Computed values

* Ti2Nb4ReBi [Pmmm]: r²SCAN volume 17.9 Å³/atom
* LaCBr [C2/m, monoclinic]: r²SCAN spin polarisation of the current, negative for the minority spin 0.0 %, lowest plasma frequency of any direction 0.25 eV, highest plasma frequency of any direction 4.19 eV, resistivity times mean free path 31.2 10⁻¹⁶ Ω m², resistivity times mean free path, along the best axis 16.7 10⁻¹⁶ Ω m², root-mean-square Fermi velocity 4.70 10⁵ m/s